Relaxed structures from a DFT study of one H atom on free-standing monolayer h-BN with a four-atom hole (one N and its three neighbours) whose 6 rim atoms each carry one H

They can include metastable forms, forms that only their symmetry keeps from distorting, and reference structures, such as a clean host or a free molecule. Many lattices were held, and may come from another functional. Learned potentials proposed many of the starting structures, and made any amorphous part.

A sheet (33 B, 7 H and 35 N atoms, net moment 1 μB), relaxed in r2SCAN+rVV10:
75
Lattice="14.9898 0 0 -7.4949 12.9816 0 0 0 14" pbc="T T F"
H 1.257 1.387 5.481
N 1.246 2.326 5.846
H 13.693 1.283 5.88
N -1.273 2.266 6.11
B -0.014 2.961 6.102
B 2.499 2.925 6.231
N 3.729 2.17 6.413
N -0.01 4.363 6.426
B 4.984 2.889 6.548
B 12.482 2.893 6.508
N 2.496 4.351 6.461
B 1.244 5.071 6.506
N 4.995 0.003 6.603
B 3.744 0.729 6.587
B 6.243 0.724 6.618
N 6.237 2.168 6.622
N 4.991 4.332 6.628
N 12.484 4.333 6.631
B -1.259 5.062 6.589
B 3.742 5.058 6.623
H 7.934 11.285 6.642
N 7.492 0.002 6.678
B 7.49 2.886 6.71
N -1.258 6.497 6.707
N 1.242 6.501 6.658
B -0.009 7.217 6.706
N -1.251 10.819 6.721
B -2.497 11.541 6.701
B -0.005 11.541 6.724
B 8.74 0.721 6.753
N 8.744 2.164 6.751
N 11.262 2.15 6.762
B 10.001 2.878 6.762
N 7.488 4.328 6.767
N 9.99 4.324 6.774
B 8.738 5.048 6.822
B 11.238 5.048 6.764
B 6.238 5.05 6.768
N 3.739 6.493 6.761
N 11.236 6.489 6.84
B -2.506 7.212 6.79
B 2.489 7.215 6.756
N -2.503 8.651 6.8
N -0.01 8.657 6.752
N 2.483 8.651 6.849
B -3.751 9.369 6.834
B -1.257 9.377 6.758
B 1.238 9.376 6.799
N -6.196 10.79 6.811
N -3.733 10.807 6.773
N 1.238 10.818 6.8
B -4.976 11.526 6.788
N -4.948 12.951 6.777
N 6.236 6.489 6.908
N 8.734 6.492 6.915
B 4.984 7.208 6.905
B 9.987 7.209 6.914
N 9.988 8.65 6.939
B 2.48 11.536 6.918
N 2.488 12.98 6.878
H 1.693 0.469 6.967
B 11.229 0.718 7.011
B 7.482 7.217 6.995
B 3.723 9.365 7.008
B 8.733 9.371 6.975
N 4.972 8.641 7.064
N 7.477 8.662 7.141
N 3.709 10.804 7.083
B 6.206 9.35 7.312
B 4.917 11.51 7.425
N 4.891 12.945 7.414
H 13.215 0.474 7.683
N 6.092 10.734 7.698
H 6.899 11.191 8.093
H -0.37 1.855 8.519

A sheet (33 B, 7 H and 35 N atoms, net moment 1 μB), relaxed in r2SCAN+rVV10:
75
Lattice="14.9898 0 0 -7.4949 12.9816 0 0 0 14" pbc="T T F"
H 1.268 1.392 5.363
N 1.257 2.327 5.74
H 13.705 1.284 5.78
N -1.258 2.263 6.026
B -0.003 2.958 6.012
B 2.512 2.921 6.13
N 3.744 2.166 6.303
N 0.005 4.358 6.347
B 4.999 2.885 6.446
B 12.5 2.888 6.429
N 2.511 4.347 6.366
B 1.258 5.066 6.421
B 3.759 0.725 6.478
B 6.258 0.72 6.523
N 6.252 2.164 6.523
N 5.006 4.328 6.531
B -1.244 5.057 6.515
B 3.757 5.053 6.529
H 7.947 11.275 6.54
N -2.485 12.98 6.504
B 7.505 2.882 6.617
N -2.49 4.329 6.558
N -1.243 6.492 6.634
N 1.257 6.497 6.578
B 0.006 7.213 6.63
N -1.237 10.815 6.636
B -2.482 11.537 6.61
B 0.009 11.537 6.641
N 0.011 12.979 6.592
B 8.755 0.716 6.668
N 11.276 2.145 6.679
N 8.758 2.159 6.662
B 10.016 2.873 6.678
N 7.504 4.324 6.677
N 10.005 4.319 6.693
B 6.253 5.046 6.676
B 8.753 5.043 6.738
B 11.253 5.043 6.689
N 3.754 6.488 6.673
B -2.49 7.207 6.716
B 2.504 7.21 6.673
N -2.488 8.647 6.722
N 0.005 8.652 6.675
B -1.243 9.373 6.678
B 1.252 9.372 6.721
N -6.182 10.785 6.716
N -3.718 10.803 6.684
N 1.252 10.814 6.721
B -4.962 11.521 6.687
N -4.935 12.946 6.661
H 1.706 0.467 6.841
N -3.738 6.484 6.767
N 6.251 6.485 6.821
N 8.749 6.487 6.835
B 4.998 7.203 6.819
B 10.002 7.204 6.837
N 2.498 8.647 6.769
B -3.736 9.365 6.753
B 2.494 11.532 6.84
N 2.501 12.976 6.799
B 11.244 0.714 6.929
B 7.497 7.212 6.911
N -4.987 8.645 6.86
B 3.738 9.36 6.928
B 8.748 9.366 6.89
N 4.987 8.636 6.982
N 3.723 10.799 7.005
N 7.492 8.657 7.057
B 6.221 9.345 7.227
B 4.932 11.506 7.342
N 4.906 12.941 7.33
H 13.235 0.471 7.578
N 6.108 10.73 7.609
H 6.918 11.186 7.998
H 1.929 2.604 8.637

A sheet (33 B, 7 H and 35 N atoms, net moment 1 μB), relaxed in r2SCAN+rVV10:
75
Lattice="14.9898 0 0 -7.4949 12.9816 0 0 0 14" pbc="T T F"
H 1.271 1.4 5.446
N 1.259 2.333 5.829
H 13.703 1.29 5.857
N -1.261 2.271 6.096
B -0.002 2.963 6.098
B 2.513 2.927 6.223
N 3.744 2.171 6.397
N 0.005 4.362 6.441
B 4.999 2.889 6.541
B 12.497 2.894 6.509
N 2.51 4.351 6.469
B 1.258 5.07 6.522
N 5.01 0.003 6.592
B 3.758 0.729 6.565
B 6.258 0.724 6.614
N 6.252 2.168 6.616
N -2.491 4.333 6.645
N 5.005 4.332 6.629
B -1.244 5.061 6.607
B 3.757 5.057 6.631
H 7.946 11.28 6.626
N 7.506 0.002 6.684
B 7.505 2.886 6.709
N -1.243 6.496 6.728
N 1.256 6.5 6.681
B 0.006 7.217 6.729
N -1.237 10.819 6.728
B -2.482 11.541 6.698
B 0.009 11.541 6.735
N -4.936 12.95 6.744
B 8.755 0.72 6.76
N 11.276 2.15 6.763
N 8.758 2.163 6.753
B 10.016 2.877 6.766
N 7.503 4.328 6.768
N 10.005 4.323 6.781
B 6.253 5.05 6.771
B 8.753 5.048 6.827
B 11.253 5.048 6.777
N 3.753 6.492 6.776
B -2.491 7.211 6.807
B 2.504 7.214 6.777
N -2.489 8.651 6.811
N 0.005 8.656 6.773
B -3.736 9.369 6.84
B -1.242 9.377 6.77
B 1.252 9.376 6.82
N -6.182 10.789 6.8
N -3.719 10.807 6.769
N 1.252 10.818 6.818
B -4.962 11.525 6.771
H 1.704 0.469 6.927
N -3.739 6.488 6.855
N 6.251 6.489 6.916
N 8.748 6.491 6.924
B 4.998 7.208 6.918
B 10.002 7.209 6.925
N -4.987 8.649 6.946
N 2.498 8.651 6.871
B 2.494 11.537 6.935
N 2.502 12.98 6.89
B 11.245 0.719 7.016
B 7.497 7.216 7.002
B 3.738 9.365 7.027
B 8.748 9.37 6.977
N 4.987 8.64 7.08
N 7.492 8.662 7.147
N 3.723 10.804 7.101
B 6.222 9.351 7.32
B 4.933 11.512 7.433
N 4.909 12.947 7.416
H 13.238 0.477 7.665
N 6.11 10.736 7.701
H 6.921 11.194 8.087
H 0.111 2.097 8.554

A sheet (33 B, 7 H and 35 N atoms, net moment 1 μB), relaxed in r2SCAN+rVV10:
75
Lattice="14.9898 0 0 -7.4949 12.9816 0 0 0 14" pbc="T T F"
H 1.265 1.378 5.607
H 13.701 1.268 6.018
N 1.254 2.312 5.987
N -1.264 2.248 6.26
B -0.007 2.943 6.251
B 2.509 2.907 6.374
N 3.739 2.15 6.546
N 0 4.343 6.587
N 2.506 4.33 6.617
B 3.755 0.708 6.709
B 4.994 2.868 6.691
B 12.493 2.873 6.664
B 1.254 5.05 6.667
N -2.489 12.963 6.736
B 6.253 0.703 6.759
N 6.248 2.147 6.764
N 5.001 4.312 6.78
N 12.494 4.313 6.793
B -1.249 5.041 6.752
B 3.752 5.037 6.779
N 1.252 6.48 6.824
H 7.942 11.26 6.774
B -2.487 11.52 6.84
N 0.007 12.963 6.827
B 8.75 0.7 6.904
N 8.753 2.143 6.901
N 11.271 2.13 6.913
B 7.5 2.865 6.859
B 10.011 2.857 6.915
N 7.498 4.307 6.921
N 10 4.303 6.931
B 6.248 5.029 6.922
B 11.248 5.028 6.924
N -1.248 6.476 6.871
N 3.749 6.472 6.922
B 0.001 7.196 6.87
B 2.499 7.193 6.919
N 0 8.636 6.913
B -1.247 9.356 6.912
N -6.186 10.768 6.947
N -3.723 10.785 6.911
N -1.241 10.798 6.869
B -4.966 11.503 6.914
B 0.004 11.52 6.875
N -4.939 12.927 6.882
B 8.748 5.027 6.978
N 11.246 6.468 7.001
B -2.496 7.191 6.95
N -2.493 8.63 6.954
N 2.493 8.63 7.012
B -3.741 9.348 6.984
B 1.248 9.355 6.96
N 1.247 10.797 6.956
N 2.497 12.959 7.032
H 1.701 0.444 7.072
N 6.246 6.468 7.066
N 8.743 6.471 7.073
B 4.994 7.187 7.065
B 9.997 7.188 7.072
N 9.998 8.629 7.092
B 8.743 9.35 7.124
B 2.489 11.516 7.074
B 11.239 0.698 7.162
B 7.492 7.196 7.151
N 4.982 8.62 7.224
B 3.733 9.344 7.168
N 3.718 10.783 7.24
N 7.487 8.642 7.294
B 6.217 9.331 7.465
B 4.927 11.491 7.576
N 4.902 12.925 7.562
H 13.233 0.451 7.817
N 6.104 10.717 7.845
H 6.913 11.178 8.232
H 0.174 1.21 8.393

A sheet (33 B, 7 H and 35 N atoms, net moment 1 μB), relaxed in r2SCAN+rVV10:
75
Lattice="14.9898 0 0 -7.4949 12.9816 0 0 0 14" pbc="T T F"
H 13.376 2.582 5.306
H 1.258 1.341 6.138
H 13.673 1.305 6.304
N -1.341 2.324 6.285
N 1.237 2.277 6.513
B 0.005 2.964 6.652
B 2.509 2.891 6.877
N -0.003 4.345 6.974
N 3.737 2.143 7.054
N 2.506 4.32 7.059
B 1.259 5.049 7.079
B 3.76 0.701 7.217
B 6.261 0.7 7.216
N 6.254 2.143 7.228
B 5 2.862 7.167
N 5.006 4.305 7.234
B 3.759 5.03 7.216
B -1.256 5.053 7.17
N 1.259 6.478 7.217
N -2.484 12.961 7.208
B 8.76 0.697 7.34
N 8.766 2.138 7.347
B 7.513 2.859 7.313
B 12.566 2.853 7.337
N -2.475 4.317 7.286
N -1.24 6.485 7.259
N 3.756 6.466 7.333
B 0.008 7.2 7.255
B 2.508 7.191 7.316
N 0.01 8.637 7.299
B -1.239 9.356 7.319
B 1.259 9.355 7.347
N -1.233 10.798 7.292
H 7.95 11.26 7.268
B -2.479 11.517 7.293
B 0.015 11.519 7.293
N 0.014 12.96 7.261
N 11.287 2.12 7.402
B 10.033 2.849 7.379
N 7.508 4.301 7.375
N 10.015 4.297 7.403
B 6.259 5.022 7.37
B 8.763 5.019 7.435
B 11.265 5.022 7.383
N -3.733 6.467 7.427
B -2.49 7.194 7.362
N -2.486 8.633 7.37
N 2.504 8.628 7.398
B -3.734 9.346 7.422
N -6.178 10.765 7.427
N -3.715 10.784 7.371
N 1.259 10.795 7.353
B -4.958 11.499 7.406
N -4.932 12.925 7.414
N 6.254 6.461 7.501
N 8.754 6.464 7.519
B 5.003 7.181 7.482
B 10.007 7.183 7.507
N 10.007 8.625 7.531
B 2.503 11.513 7.475
N 2.505 12.953 7.456
H 1.715 0.435 7.646
B 11.246 0.695 7.604
B 7.503 7.188 7.591
N 4.991 8.613 7.631
B 3.745 9.342 7.56
B 8.752 9.343 7.578
N 3.735 10.781 7.629
N 7.495 8.633 7.736
B 6.224 9.321 7.895
B 4.944 11.487 7.983
N 4.927 12.921 7.958
H 13.212 0.479 8.302
N 6.108 10.703 8.282
H 6.908 11.156 8.694

A sheet (33 B, 7 H and 35 N atoms, net moment 1 μB), relaxed in r2SCAN+rVV10:
75
Lattice="14.9898 0 0 -7.4949 12.9816 0 0 0 14" pbc="T T F"
H -6.022 10.487 5.592
H 1.274 1.421 5.971
H 13.694 1.311 6.321
N 1.254 2.335 6.393
N -1.27 2.282 6.595
B -0.01 2.969 6.634
N -6.167 10.696 6.62
H 7.932 11.187 6.672
B 2.5 2.922 6.819
N 3.72 2.156 7.022
B 12.486 2.9 7.01
N 0 4.362 6.996
N 2.502 4.346 7.064
B -1.25 5.06 7.145
B 1.253 5.069 7.095
B 3.727 0.709 7.16
B 6.236 0.719 7.226
N 6.233 2.162 7.234
B 4.979 2.88 7.163
N -2.499 4.335 7.165
N 4.992 4.325 7.234
B 3.748 5.055 7.225
N 1.254 6.5 7.247
N -3.737 10.788 7.219
B -4.983 11.485 7.197
B -2.498 11.531 7.244
N -2.51 12.976 7.201
N 7.488 0 7.273
B 8.739 0.721 7.319
N 8.744 2.164 7.313
N 11.262 2.156 7.255
B 7.489 2.884 7.297
B 10.002 2.88 7.293
N 7.492 4.326 7.343
N 9.994 4.324 7.31
B 6.243 5.05 7.348
B 11.244 5.048 7.294
N -1.243 6.493 7.266
N 3.749 6.492 7.346
B -2.492 7.205 7.318
B 0.004 7.216 7.278
B 2.502 7.216 7.336
N -2.484 8.642 7.301
N 0.005 8.656 7.32
B -3.732 9.347 7.289
B -1.243 9.372 7.302
N -1.249 10.815 7.287
B -0.002 11.539 7.307
N -4.981 12.908 7.259
N 9.986 0.002 7.411
H 1.65 0.428 7.389
B 8.743 5.049 7.371
N -3.742 6.486 7.36
N 8.744 6.492 7.444
B 9.999 7.208 7.416
N -4.981 8.646 7.4
N 2.498 8.655 7.411
B 1.251 9.377 7.369
N 1.246 10.82 7.372
B 11.235 0.727 7.5
N 6.248 6.493 7.458
B 4.997 7.211 7.456
B 7.498 7.226 7.506
B 3.743 9.373 7.527
B 8.769 9.395 7.487
B 2.492 11.541 7.455
N 4.991 8.649 7.569
N 7.498 8.676 7.595
N 3.733 10.814 7.577
B 6.237 9.364 7.734
B 4.958 11.531 7.839
N 4.915 12.962 7.855
N 6.168 10.778 8.007
H 13.249 0.496 8.076
H 6.99 11.217 8.408

A sheet (33 B, 7 H and 35 N atoms, net moment 1 μB), relaxed in r2SCAN+rVV10:
75
Lattice="14.9898 0 0 -7.4949 12.9816 0 0 0 14" pbc="T T F"
H 1.255 1.377 5.544
H 13.69 1.276 5.937
N 1.244 2.318 5.906
N -1.276 2.258 6.171
B -0.017 2.953 6.162
B 2.497 2.916 6.295
N 3.726 2.16 6.478
N 2.493 4.341 6.527
N -0.012 4.354 6.489
B 4.981 2.879 6.616
B 12.48 2.885 6.571
B 1.242 5.061 6.571
B 3.74 0.719 6.656
B 6.239 0.714 6.686
N 6.234 2.158 6.688
N 4.988 4.322 6.699
N 12.481 4.324 6.699
B 3.739 5.048 6.693
B -1.262 5.052 6.657
N 1.239 6.491 6.727
H 7.931 11.274 6.734
N -2.503 12.974 6.676
N -0.007 12.973 6.743
B 8.737 0.71 6.814
N 11.258 2.14 6.82
N 8.741 2.154 6.813
B 7.487 2.876 6.778
B 9.998 2.868 6.826
N 7.486 4.318 6.842
N 9.987 4.314 6.847
B 6.235 5.04 6.844
B 11.235 5.038 6.839
N -1.261 6.487 6.779
N 3.736 6.483 6.833
B -0.012 7.207 6.777
B 2.487 7.205 6.825
N -0.012 8.647 6.824
B -1.26 9.367 6.835
N -1.254 10.809 6.797
B -2.5 11.531 6.781
B -0.009 11.531 6.792
N -4.952 12.941 6.847
B 8.735 5.038 6.9
N 11.234 6.478 6.923
B -2.508 7.201 6.87
N -2.506 8.641 6.885
N 2.481 8.641 6.916
B -3.754 9.359 6.926
B 1.235 9.366 6.866
N -6.198 10.78 6.904
N -3.736 10.797 6.862
N 1.235 10.808 6.862
B -4.978 11.516 6.873
N 2.484 12.97 6.935
H 1.689 0.46 7.036
N 6.233 6.479 6.989
N 8.731 6.481 7.003
B 4.981 7.198 6.981
B 9.985 7.198 7.003
N 9.985 8.639 7.034
B 2.477 11.526 6.977
B 11.226 0.708 7.068
B 7.479 7.206 7.081
N 4.969 8.631 7.138
B 3.72 9.355 7.075
B 8.731 9.36 7.069
N 3.706 10.794 7.145
N 7.473 8.652 7.23
B 6.202 9.34 7.391
B 4.912 11.501 7.489
N 4.887 12.936 7.473
H 13.215 0.464 7.733
N 6.086 10.726 7.772
H 6.889 11.184 8.172
H -0.146 1.607 8.456
